[r2SCAN+rVV10] wurtzite indium arsenide (P6_3mc), lithium replacing indium, site fraction 1/18: ΔE_sub = 1.15 eV
[r2SCAN+D4] Be1 Hg3 Te4 (Amm2), silver replacing mercury (site 2 of 2), site fraction 1/12: ΔE_sub = 0.45 eV